Calculated properties

Task: estimate the r²SCAN+rVV10 result for the reaction O-H* + SiMe3(NMe2) → O-SiMe3* + HNMe2 (first ligand exchange) on α-cristobalite SiO2(101) with 4.9 Q3 silanols (single Si-OH) per nm² (1.63 nm² cell) (remark: this method missed its lab check on barriers).
Answer: activation barrier (from the adsorbed state) 0.62 eV, transition-state energy (relative to the separated reactants) -0.40 eV, reverse barrier (from the adsorbed products) 1.37 eV and overall barrier (largest rise from any state to a later one, desorption included) 0.80 eV

Task: estimate the rev-vdW-DF2//r²SCAN+rVV10 result for the reaction P(SiH3)3(g) + Cl* → P(SiH3)2* + SiH3Cl(g) (exchange with a surface group; the two bonds swap partners) at a surface Si atom on Cl-covered Si(111) (1.15 nm² cell) (remark: not checked against measurements).
Answer: activation barrier (from the adsorbed state) 2.78 eV, transition-state energy (relative to the separated reactants) 2.41 eV, reverse barrier (from the adsorbed products) 2.18 eV and overall barrier (largest rise from any state to a later one, desorption included) 2.78 eV